Calculated properties

MgCd7O8 in R3m by SevenNet-l3i5+D3(BJ) (machine-learned potential) → heat of formation -1.19 eV/atom